DFT results

Crystal	System	Theory	Remark	Result
amorphous InGaZnO_x (In/Ga/Zn molar ratio 5/1/6)	Zn atom (bonded to 5 O at 1.94 to 2.25 Å), undefected host, quenched structure no. 1	DFT-r2SCAN	such values missed their lab check; a learned potential made the glass	⁶⁷Zn quadrupolar coupling constant C_Q 13.1 MHz; ηQ 0.47
low-density amorphous structure of InGaZnO4 at 4.75 grams per cubic centimetre	Zn atom (bonded to 4 O at 1.98 to 2.10 Å), undefected host, quenched structure no. 7	r²SCAN with semicore states	such values missed their lab check; a learned potential made the glass	⁶⁷Zn quadrupolar coupling constant C_Q 13.7 MHz
In-Zn-O in the amorphous phase (In:Zn at. ratio 1:3)	Zn atom (bonded to 4 O; 3.86 Å from the defect) at an O vacancy (charge 0; the missing O was bonded to 2 In and 1 Zn; nearest metals Zn at 1.6 Å, In at 1.9 Å, In at 2.3 Å, Zn at 2.7 Å and Zn at 3.1 Å)	HSE06 on r²SCAN geometries	such values missed their lab check; a learned potential made the glass; it may ionize in a larger cell	⁶⁷Zn quadrupolar coupling constant C_Q -21.4 MHz
amorphous InGaZnO_x (In/Ga/Zn molar ratio 2/1/1)	Zn atom (bonded to 4 O; 3.83 Å from the defect) at interstitial H (charge +1; as a hydroxyl; nearest metals Ga at 2.5 Å, Zn at 2.6 Å, In at 2.7 Å, Zn at 2.8 Å and In at 3.0 Å)	HSE06 on r²SCAN geometries	such values missed their lab check; a learned potential made the glass; includes a lasting rearrangement of the glass	⁶⁷Zn quadrupolar coupling constant C_Q -15.5 MHz
amorphous InGaZnO_x (In/Ga/Zn molar ratio 1/3/6)	Zn atom (bonded to 4 O; 1.97 Å from the defect) at an O vacancy (charge +2; the missing O was bonded to 2 Ga and 1 Zn; nearest metals Ga at 1.8 Å, Zn at 2.0 Å, Ga at 2.7 Å, Zn at 3.0 Å and Zn at 3.5 Å)	LAK on r²SCAN geometries	such values missed their lab check; a learned potential made the glass; includes a lasting rearrangement of the glass	⁶⁷Zn quadrupolar coupling constant C_Q 37.7 MHz
amorphous In-Ga-Zn oxide (In:Ga:Zn = 1:1:4)	Zn atom (bonded to 4 O at 1.93 to 2.02 Å), defect-free, quenched sample 1	r²SCAN with semicore states	such values missed their lab check; a learned potential made the glass	⁶⁷Zn quadrupolar coupling constant C_Q 21.8 MHz
amorphous InGaZnO_x (In/Ga/Zn molar ratio 1/3/2)	Zn atom (bonded to 4 O at 1.92 to 2.08 Å), undefected host, quenched structure no. 1	r²SCAN with semicore states	such values missed their lab check; a learned potential made the glass	⁶⁷Zn quadrupolar coupling constant C_Q 23.7 MHz
amorphous InGaZnO_x (In/Ga/Zn molar ratio 1/1/2)	Zn atom (bonded to 4 O; 2.58 Å from the defect) at an O vacancy (charge +2; the missing O was bonded to 2 Ga and 1 Zn; nearest metals Zn at 1.9 Å, Ga at 2.2 Å, Zn at 2.5 Å, Zn at 2.6 Å and Ga at 2.9 Å)	DFT-r2SCAN	such values missed their lab check; a learned potential made the glass; includes a lasting rearrangement of the glass	⁶⁷Zn quadrupolar coupling constant C_Q 24.0 MHz; ηQ 0.37
Ga-Zn-O in the amorphous phase (Ga:Zn at. ratio 1:5)	Zn atom (bonded to 4 O; 2.58 Å from the defect) at interstitial H (charge -1; as H on metal; nearest metals Zn at 1.7 Å, Zn at 1.8 Å, Zn at 2.6 Å, Zn at 3.3 Å and Zn at 3.3 Å)	LAK on r²SCAN geometries	such values missed their lab check; a learned potential made the glass; usually not the lowest form at this charge	⁶⁷Zn quadrupolar coupling constant C_Q -17.5 MHz
amorphous InGaZnO_x (In/Ga/Zn molar ratio 4/2/3)	Zn atom (bonded to 5 O; 3.66 Å from the defect) at interstitial H (charge +1; as a hydroxyl; nearest metals Zn at 2.3 Å, In at 2.4 Å, Ga at 2.5 Å, Zn at 2.7 Å and In at 3.0 Å)	DFT-r2SCAN	such values missed their lab check; a learned potential made the glass; includes a lasting rearrangement of the glass; the sign means little, as η is near 1	⁶⁷Zn quadrupolar coupling constant C_Q -6.8 MHz; ηQ 0.99
In-Zn-O in the amorphous phase (In:Zn at. ratio 1:2)	Zn atom (bonded to 4 O at 1.94 to 2.07 Å), undefected host, quenched structure no. 1	DFT-r2SCAN	such values missed their lab check; a learned potential made the glass	⁶⁷Zn quadrupolar coupling constant C_Q 20.1 MHz; ηQ 0.25